HfSiTe, two-dimensional (2D) nanosheet; r2SCAN (remark: without LO-TO splitting); maximum zone-center phonon frequency (no LO-TO splitting): 330 cm⁻¹
MoCoSi (P-62m); MACE-MPA-0 (machine-learned potential) (remark: without LO-TO splitting); maximum zone-center phonon frequency (no LO-TO splitting): 396 cm⁻¹